[RPBE//rev-vdW-DF2] the reaction Ru(CO)2* → Ru(CO)* + CO* on Ru(10-11): activation energy from the adsorbed reactant = 0.25 eV
[r²SCAN+rVV10//rev-vdW-DF2] Mo–O bond scission in MoO* to give Mo* and O* on C-modified Mo(110) (7.1 C adatoms per nm²), 1.12 nm² cell (remark: the same calculation in rev-vdW-DF2 missed its lab check on clean surfaces' barriers; the surface itself rearranges; the layer rearranges into a higher form than its reference, and a lower one may exist; the layer has a lower arrangement that the search missed; the search may have missed a lower arrangement of the layer; may include a further rebuilding of the surface; only an estimate, as no saddle converged): activation energy from the adsorbed reactant = 0.96 eV